Simulation summary

With DFT (PBEsol), we obtain for AlGa₃P₄ in P4̄m2 (+1.5% biaxial strain in the (001) plane, other dimensions held) an energy relative to the unstrained cell of 4.877 meV/atom and a mean in-plane stress, positive in tension of 2.749 GPa. Calculations on Ga₂S₂Se in Cc (-2% biaxial strain in the (001) plane) with Hartree-Fock yield an energy relative to the unstrained cell of 4.220 meV/atom and a mean in-plane stress, positive in tension of -1.382 GPa. With EAM (force field), we obtain for Pt₃NiTa₆ in Amm2 (-0.75% biaxial strain in the (100) plane) an energy relative to the unstrained cell of 1.612 meV/atom and a mean in-plane stress, positive in tension of -2.064 GPa. With DFT (LDA), we obtain for wurtzite GaN in P6₃mc (+6.75% shear strain between [1-100] and [11-20]) an energy relative to the unstrained cell of 17.47 meV/atom and a shear stress of 7.431 GPa.